{"formula": "a-InGaZnO₄ model prepared by cooling at 270 K/ps", "case": "Ga atom (bonded to 4 O; 3.50 Å from the defect) at an O vacancy (charge +2; the missing O was bonded to 3 In; nearest metals In at 2.3 Å, In at 2.5 Å, In at 2.7 Å, In at 3.2 Å and Ga at 3.5 Å)", "xc": "DFT-r2SCAN", "remark": "such values missed their lab check; a learned potential made the glass", "⁷¹Ga C_Q [MHz]": 19.7, "η_Q": 0.25}